Simulation summary

With r2SCAN, we obtain for CrLaCl3F3 [Fmm2] a largest spin moment on one atom of 2.536 μB.
With HSE06, we obtain for MnLa2MgO6 [R-3] a largest spin moment on one atom of 2.702 μB.
With HSE06+D3(BJ), we obtain for Li2UBr6 [P-31c] (remark: not the ground state) a largest spin moment on one atom of 2.021 μB.
With LDA, we obtain for Sc2V2O7 [C2/m] a largest spin moment on one atom of 1.045 μB.